pristine (010) facet of β-phase Ga2O3, surface Ga atom (bonded to H and 3 O; 0.1 Å above the adsorbate-free surface's top heavy atom) beside the adsorbed product of the step H2 → H* + H* (H2 dissociates at a bond to H), coverage = 0.73/nm2
functional: PBEsol ΔSCF on r2SCAN+rVV10 geometries
remark: its lab check passed, but had no case like this; the surface is metastable, as it has a lower form; the product may have lower forms
binding energy offset of the gallium 2p3/2 photoemission peak from the substrate's own peak: 0.14 eV